## ordered inverse spinel Zn2SnO4 in P4122, Ga dopant on a Sn site
r2SCAN meta-GGA results
r_min(Ga–O), charge state q = +1: 1.92 angstrom
magnitude of the Ga displacement from its lattice site for defect charge +1: 0.31 angstrom
r_min(Ga–O), charge state q = 0: 1.97 angstrom
magnitude of the Ga displacement from its lattice site for defect charge 0: 0.03 angstrom
r_min(Ga–O), charge state q = -1: 1.96 angstrom
magnitude of the Ga displacement from its lattice site for defect charge -1: 0.01 angstrom

## MgZnO2 (magnesium zinc oxide) in Pmc21, Ga dopant on a Mg site, ordered phase of the alloy
DD-RSH-CAM results
r_min(Ga–O), charge state q = +1: 1.85 angstrom
magnitude of the Ga displacement from its lattice site for defect charge +1: 0.00 angstrom